Calculated properties

Task: estimate the r2SCAN+SOC result for Y incorporated on the Sc sublattice (site 1 of 3) in Sc5SiS5 in C2/m (1 in 20).
Answer: electronic density of states near the Fermi level (within about 0.4 eV) 0.221 states/eV per atom